Crystal, Space group, System, Functional, Result
Pt5Au, P4/mmm, -, SG4, formation energy 0.0 eV per atom
CoPt8, I4/mmm, "(001) biaxial strain, ε = -0.75%", TM, density of states within about 0.2 eV of the Fermi level 1.126 states/eV per atom; spin polarisation near the Fermi level -15.25 %; largest spin moment on one atom 2.166 μB